Calculated properties

With transition-state theory on HSE06-D3(BJ)//r2SCAN+rVV10, we obtain for the etch step (*O)2Si(CH3)2 + HF(g) + H2O(g) → (*O)2SiF(CH3) + CH4(g) + H2O(g) (HF replacing CH3, with H2O as the proton's relay) on amorphous SiO2 with 4.1 Si-CH3 per nm² (at the Si that starts bonded to O at 1.64, O at 1.65, C at 1.84 and C at 1.85 Å, whose 1.85 Å bond breaks, 1.45 nm² cell) (remark: r2SCAN+rVV10 missed its lab check on barriers; may include the release of crowding strain; one patch of a glass that a learned potential made; one site of one small amorphous model) a common logarithm of the rate coefficient in s⁻¹ for crossing the barrier from the adsorbed state at 25 °C of -27.4, a common logarithm of the rate coefficient in s⁻¹ for crossing the barrier from the adsorbed state at 250 °C of -11.3 and a common logarithm of the rate coefficient in s⁻¹ for crossing the barrier from the adsorbed state at 600 °C of -2.7.

Calculations on the band of the C-O stretch of O bonded to C and Ru (one mode per cell) at the reacting site after the step CoCp(CO)2 → Co(C5H5)(CO)* + CO* on uncovered (0001) face of ruthenium (cell area 1.0 nm²) with r2SCAN+rVV10 (remark: the product may have lower forms) yield an average length of the stretching bonds of 1.239 Å and an interatomic force constant along the bond axis, from the Cartesian Hessian of 50.2 eV/Å².

With r2SCAN on HSE06 geometries, we obtain for Li on Ga's site next to Si on Ga's site in β-Ga2O3 (C2/m) (charge 0, spin 1/2, on the Ga site with 4 O at a mean 1.84 Å and the Ga site with 4 O at a mean 1.84 Å, about C1 symmetry, nucleus: Ga with 4 O at 1.83 to 1.86 Å, 3.3 Å from the atom with the most spin) a ⁶⁹Ga quadrupole coupling constant of 16.1 MHz and a Voronoi spin population of the atom of -0.002 electrons.

With DD-PBE0 on HSE06 geometries, we obtain for a Si–vacancy defect pair (SiB–VB) in h-BN (P6₃/mmc) (at the measured lattice, charge -1, spin 1/2, about C1 symmetry, nucleus: Si with 4 N at 1.64 to 1.92 Å, part of the defect, 4.01 Å from the atom with the most spin) (remark: the isotropic part lacks core polarization) an A_iso(²⁹Si) of 0.52 MHz and a silicon-29 dipolar hyperfine coupling constant (A∥ − A_iso)/2 of 0.31 MHz.

Calculations on the reaction Ir(EtCp)(chd)* → Ir(EtCp)* + chd* on Ir(111) precovered with 5.6 NH per nm² (1.61 nm² cell, chd: 1,3-cyclohexadiene) with optB88-vdW//rev-vdW-DF2 (remark: the same calculation in rev-vdW-DF2 missed its lab check on clean surfaces' barriers; the surface itself rearranges; counts from the reactant's rearranged layer; the top may be too high, as its layer is in a higher form than the reactant's; the search may have missed a lower arrangement of the layer; DFT didn't follow the whole path) yield a TS energy vs. gas-phase reactant of 1.02 eV.

Calculations on Al on Zr's site next to F on O's site in monoclinic ZrO2 (P21/c) (charge +1, spin 1/2, on the O site with 3 Zr at a mean 2.09 Å, about C1 symmetry) with r2SCAN on HSE06 geometries (remark: a lower, rearranged state exists) yield a total spin population on the Al atoms of 0.00 electrons, a total spin population on the F atoms of 0.00 electrons, a total spin population on the O atoms of 1.03 electrons and a total spin population on the Zr atoms of -0.03 electrons.

With transition-state theory on RPBE with PBEsol's prefactor, we obtain for one Nb adatom at the A step of Pd(111), the step with a square microfacet (remark: the same calculation in r2SCAN+rVV10 missed its lab check on barriers; the adatom is metastable, as it's lower once it enters or rearranges the surface; the program warned about an electronic state; the slab's magnetism may be an artefact) a hop frequency per pathway along the bottom of the step at 25 °C of 0.56 s⁻¹, a hop frequency per pathway along the bottom of the step at 100 °C of 220 s⁻¹, a hop frequency per pathway along the bottom of the step at 250 °C of 190000 s⁻¹ and a hop frequency per pathway along the bottom of the step at 400 °C of 8.3e+06 s⁻¹.

With HSE06 hybrid DFT, we obtain for W on Hf's site next to interstitial H in monoclinic HfO2 (P21/c) (charge 0, spin 1/2, about C1 symmetry, nucleus: W with 1 H at 1.64 Å and 7 O at 2.01 to 2.23 Å, part of the defect and with the most spin) (remark: transition-metal guests' couplings missed their lab check; much of the isotropic part may be the PAW potential's error; the PAW potential made test molecules' isotropic parts too large; the orbital term is left out, and may be large; the isotropic part lacks core polarization; in a test radical the isotropic part was over 25% off the all-electron value) a ¹⁸³W hyperfine tensor principal value of smallest magnitude of -164 MHz, a tungsten-183 principal hyperfine parameter (middle by magnitude) of -199 MHz and a largest-magnitude principal value of the ¹⁸³W hyperfine tensor of -280 MHz.

With G0W0@ωB97X-D3(BJ)//ωB97X-D3(BJ), we obtain for gaseous Mo(PF3)5 (name: pentakis(trifluorophosphine)molybdenum) (remark: not checked against measurements) a negative of the energy of occupied level 13 relative to vacuum, counted from the highest, degenerate levels grouped of 18.5 eV, a negative of the energy of occupied level 14 relative to vacuum, counted from the highest, degenerate levels grouped of 18.8 eV, a negative of the energy of occupied level 15 relative to vacuum, counted from the highest, degenerate levels grouped of 19.5 eV, a negative of the energy of occupied level 16 relative to vacuum, counted from the highest, degenerate levels grouped of 19.5 eV, a negative of the energy of occupied level 17 relative to vacuum, counted from the highest, degenerate levels grouped of 19.7 eV and a negative of the energy of occupied level 18 relative to vacuum, counted from the highest, degenerate levels grouped of 22.6 eV.

Calculations on Ga on Ge's site next to interstitial H in rutile GeO2 (P42/mnm) (charge 0) with r2SCAN meta-GGA yield an average net Bader charge of 2 oxygen atoms at a distance of 2.7 Å from the defect centre of -1.29 e, an average net Bader charge of 2 germanium atoms at a distance of 2.8 Å from the defect centre of 2.57 e, an atoms-in-molecules (AIM) charge of one oxygen atom 2.9 Å from the defect's center of -1.30 e, an atoms-in-molecules (AIM) charge of one oxygen atom 3.0 Å from the defect's center of -1.30 e, an atoms-in-molecules (AIM) charge of one oxygen atom 3.4 Å from the defect's center of -1.29 e and an atoms-in-molecules (AIM) charge of one germanium atom 3.7 Å from the defect's center of 2.59 e.

With DD-r2SCAN, we obtain for an As–As defect pair (AsSi–AsSi) in diamond cubic Si (Fd3̄m) (spin state with total moment 1 μB for defect charge +1 and 0 μB for defect charge 0) (remark: it has rearranged away from the named sites; the pair isn't bound at some charges; one vibration describes it poorly; such values missed their lab check) a S_HR in charge state +1, from the geometry of charge state 0 of 50, an effective harmonic phonon energy of the q = +1 potential energy curve in the +1/0 configuration coordinate diagram of 15 meV, a S_HR in charge state 0, from the geometry of charge state +1 of 7.2 and an effective harmonic phonon energy of the q = 0 potential energy curve in the +1/0 configuration coordinate diagram of 11 meV.

With r2SCAN with HSE06 band edges, we obtain for a Hf dopant on an In site (HfIn) in ordered In₀.₂₅Al₀.₇₅P (P4̄3m) (ordered compound, μ_i set to the pure elements) (remark: not checked against measurements) a defect formation enthalpy with the Fermi energy at midgap of -0.17 eV and an equilibrium charge state for a mid-gap Fermi level of 1 e.

Calculations on adsorbed MoO₂I₂ on Mo(110) with preadsorbed CO at 10.7 per nm² (surface cell area 1.12 nm²) with rev-vdW-DF2 (remark: this method missed its lab check on clean surfaces; the layer rearranges into a higher form than its reference, and a lower one may exist) yield a ΔE_ads (negative for stable adsorption) of -1.81 eV.

With rev-vdW-DF2, we obtain for the CH₃CH(CH₃)CH₃ adsorbate on the Al/Ru-terminated RuAl(110) facet (remark: this method missed its lab check) a ΔE_ads (negative for stable adsorption) of -0.58 eV and a reaction energy of formation from gaseous CH₄ and gaseous H₂ of 1.31 eV.

Calculations on a P atom (in a molecule with no bond to the surface; bonded to 3 O and C) of intact adsorbed BuPO3H2 on (0001)-oriented α-Al₂O₃ with its surface hydroxylated to 15.3 bridging OH per nm² (adsorbed at a surface density of 0.73 × 10¹⁴ per cm²) with r2SCAN+rVV10 yield a smallest bonded P–O distance of 1.50 Å, a maximum bond distance r_max(P–O) of 1.58 Å, a length of the P–C bond of 1.79 Å and a z coordinate relative to the highest non-hydrogen atom of the slab without adsorbate of 2.9 Å.

With LC-ωPBE-D3(BJ)/SMD//B3LYP-D4, we obtain for aqueous-phase scission of the tin–oxygen bond in Sn(OH)₃-OSn(OH)₃ (a molecular model for SnO₂) by H₃PO₄ (1 M etchant, 4 more waters treated explicitly, bond from the metal to the incoming group forms first) (remark: this method missed its lab check; includes the metal's uptake of water; the metal may hold too few waters; forms with a further bridge, which can be much lower, were left out) a free energy of the pre-reaction complex with respect to the isolated reactants at 25 °C of -108.3 kJ/mol, an activation free energy from the separated reactants to the first transition state (Sn–O bond formation) at 25 °C of -79.9 kJ/mol, a ΔG(INT) relative to isolated reactants (bond unbroken, new metal-bound group other than H₂O, T = 25 °C) of -123.7 kJ/mol and a free energy of the product complex with respect to the isolated reactants at 25 °C of -96.2 kJ/mol.

Calculations on a Mn dopant on a Ti site (MnTi) in tetragonal TiSrO₃ (I4/mcm) (charge -1, spin 2, about C1 symmetry, nucleus: Ti with 6 O at 1.80 to 2.05 Å, 3.89 Å from the atom with the most spin) with HSE06 hybrid DFT (remark: some of the distortion may be the host's own) yield a Voronoi spin population of the atom of 0.023 electrons, a site-projected net spin of s character (PAW sphere) of 0.001 electrons, a local p-channel spin population (PAW-sphere projection) of 0.001 electrons and a d-orbital spin population in the atom's PAW sphere of 0.024 electrons.

With HSE06 hybrid DFT, we obtain for a W–Y defect pair (WHf–YHf) in ordered Hf₀.₅Zr₀.₅O₂ (Pc) (ordered phase of the alloy, minimum-energy defect configuration at each q) (remark: its two charges lie on unlike sites or axes; not checked against measurements) a transition level ε(0/-) measured from the VBM of 3.69 eV, a pressure coefficient of ε(0/-1) − E_V of 13 meV/GPa and a pressure coefficient of the (0/-1) transition level relative to the conduction band, as depth below the CBM of -3 meV/GPa.

Calculations on Mn on Ga's site next to interstitial F in wurtzite GaN (P63mc) (charge +1, spin 1, about Cs symmetry, nucleus: Mn with 1 F at 1.85 Å and 4 N at 1.87 to 1.91 Å, part of the defect and with the most spin) with r2SCAN on HSE06 geometries (remark: not checked against measurements; may be spin-contaminated) yield a ⁵⁵Mn NQCC (eQV_zz/h) of -58.6 MHz.

With DD-r2SCAN, we obtain for a P–P defect pair (PSi–PSi) in beta-Si₃N₄ (P6₃/m) (net spin moment: 1 μB for charge +1, 0 μB for charge 0, metastable defect configuration for charge 0) (remark: one charge is never the lowest (negative U); such values missed their lab check) a vertical photoluminescence energy for electron capture at charge +1 of 1.83 eV, a vertical defect-to-conduction-band transition energy, initial charge 0 of 4.80 eV, a vertical emission energy for radiative capture of a hole by the defect in charge state 0 of 2.15 eV and a vertical photoionization energy for hole emission from charge state +1 of 5.12 eV.

With DD-RSH-CAM, we obtain for a Cd dopant on a B site (CdB) in zinc-blende BP (F4̄3m) (remark: not converged with the cell's size; this method missed its lab check on levels) a ZPL energy for electron capture by the 0 charge state of 1.15 eV, an E_rel (e⁻ capture at q = 0) of 0.15 eV, a ⟨ħω⟩ (e⁻ capture, initial q = 0) of 79 meV, a Huang–Rhys factor S (lower bound, electron capture, q = 0) of 1.9, a classical barrier for nonradiative electron capture in the 0 charge state of 1.63 eV and a PL peak position for radiative electron capture by the 0 charge state of 0.99 eV.

Calculations on Ga on Si's site next to a vacancy of Ge in zinc-blende SiGe (F-43m) (an ordered alloy, net spin 0 μB at charge +1 and 1 μB at charge 0) with r2SCAN meta-GGA (remark: the same atoms are lower as another defect; one charge would lose its carrier to a band; such energies were too low in their lab check) yield a vertical photoluminescence energy for electron capture at charge +1 of 0.75 eV.

Calculations on K on Cd's site in Mg3CdTe4 (P-43m) (an ordered alloy) with DD-RSH-CAM (remark: a lower state may be missing; a further charge may be stable; this method missed its lab check) yield a minimum stable charge state of -1 e.

With r2SCAN meta-GGA, we obtain for an O atom (bonded to 2 In and 1 Ga; to 3 In and 1 Ga without the defect; 3.86 Å from the defect) at an O vacancy with one H 2.3 Å away (charge -1; as H on metal; the missing O was bonded to 2 In and 2 Ga; the metals nearest to the vacant site are In at 1.8 Å, Ga at 2.2 Å, In at 2.4 Å, Ga at 2.4 Å and In at 2.8 Å) in amorphous In-Ga-Zn oxide (In:Ga:Zn = 3:2:1) (remark: such values missed their lab check; a learned potential made the glass; metals trap two of the electrons, and in HSE06 such forms are almost never as stable as charge +1) an oxygen-17 quadrupolar coupling C_Q of 4.42 MHz and a η (EFG) of 0.62.

Calculations on a Zn atom (bonded to 4 O at 1.87 to 2.20 Å) in amorphous In-Zn mixed oxide with a molar In-to-Zn ratio of 5:1 (quenched, defect-free, sample ID 6) with r2SCAN with semicore states (remark: such values missed their lab check; a learned potential made the glass) yield a ⁶⁷Zn quadrupolar coupling constant C_Q of 39.1 MHz.

Calculations on wurtzite-structure ZnO with 8.33% of its cation sites occupied by Be ((0001) film, +2% biaxial strain, one Zn₄₄Be₄O₄₈ SQS, lowest-barrier unconstrained switching path found, 48 f.u.) with HSE06 on r2SCAN+rVV10 geometries yield a calculated energy gap (at the transition state) of 2.83 eV.

With PBEsol on HSE06 geometries, we obtain for interstitial H (charge +1; 0.2 Å into the amorphous SiO2 from the SiO2/HfO2 interface nearest the channel's lower face; nearest its centre are H at 0.0 Å, O at 1.0 Å and O at 1.8 Å) in a stack of HfO2/SiO2 on Si(110) (remark: atoms' shifts narrowly missed their lab check; one small model of the interface) a defect-induced Si 2p core-level binding-energy shift without final-state effects, for an individual atom 2.7 Å from the defect centre of 0.31 eV, a defect-induced O 1s core-level binding-energy shift without final-state effects, for an individual atom 2.7 Å from the defect centre of 0.20 eV, a defect-induced Hf 4f core-level binding-energy shift without final-state effects, for an individual atom 3.1 Å from the defect centre of 0.09 eV, a defect-induced O 1s core-level binding-energy shift without final-state effects, for an individual atom 3.1 Å from the defect centre of 0.36 eV, a defect-induced O 1s core-level binding-energy shift without final-state effects, for an individual atom 3.2 Å from the defect centre of -0.04 eV and a defect-induced O 1s core-level binding-energy shift without final-state effects, for an individual atom 3.3 Å from the defect centre of 0.23 eV.

Calculations on the metal atom (of those within 4 Å) whose 1s level changes most at an O vacancy (charge +2) in amorphous In-Ga mixed oxide with a molar In-to-Ga ratio of 1:5 with LAK on r2SCAN geometries (remark: such values missed their lab check, which had only other elements; a learned potential made the glass; some sites aren't minima in HSE06; most sites include a lasting rearrangement of the glass) yield a mean absolute ¹¹⁵In NQCC (C_Q) for 6 sites occupied by In of 254 MHz, an unsigned quadrupolar coupling C_Q of the ¹¹⁵In nucleus, lowest value among 6 sites where the species is In of 164 MHz, a largest ¹¹⁵In NMR quadrupolar coupling magnitude C_Q among 6 sites where the atom in question is indium of 366 MHz and a SD (1σ) of abs(C_Q) for ¹¹⁵In over 6 In sites of 86 MHz.

Calculations on a Zn atom (bonded to 4 O at 1.89 to 2.03 Å) in amorphous Ga-Zn mixed oxide with a molar Ga-to-Zn ratio of 1:1 (quenched, defect-free, sample ID 3) with r2SCAN with semicore states (remark: such values missed their lab check; a learned potential made the glass; the sign means little, as η is near 1) yield a ⁶⁷Zn quadrupolar coupling constant C_Q of 18.6 MHz.

Calculations on a La–La defect pair (LaZr–LaZr) in zircon (ZrSiO₄) (charge -1, spin 1/2, about Cs symmetry, nucleus: Si with 4 O at 1.60 to 1.62 Å, 1.62 Å from the atom with the most spin) with HSE06 hybrid DFT (remark: the isotropic part lacks core polarization) yield an A_iso(²⁹Si) of 24.4 MHz and a silicon-29 dipolar hyperfine coupling constant (A∥ − A_iso)/2 of -0.55 MHz.

Calculations on the first transition state in aqueous cleavage of the Si-O bond of Si(CH₃)₂(OH)-OSi(OH)₃ (cluster model of a low-k organosilicate) by HF₂⁻ (3 further explicit waters, etchant at 1 mol/L, associative path; at this point: Si-F forms) with B3LYP-D4/C-PCM yield an internuclear distance of the scissile Si–O bond to the leaving group of 1.648 Å, an imaginary frequency (absolute value) of 136 cm-1, a r(Si–F, forming) of 2.266 Å and a ∠(forming bond, bond to LG) of 82 deg.

With HSE06 hybrid DFT, we obtain for an N atom (bonded to 3 Ga at 1.87 to 1.90 Å; 2.0 Å from the defect's centre; 4.1 Å into the GaN from the interface at the Ga face (0001) of GaN) at a Ga vacancy (charge +3; 3.4 Å into the GaN from the interface at the Ga face (0001) of GaN) in a stack of Al₂O₃/GaN(0001) (remark: one small model of the interface; the glass has partly ordered; includes a wider rearrangement of the stack; atoms move off their sites) a ground-state IAO charge of N of -0.86 e.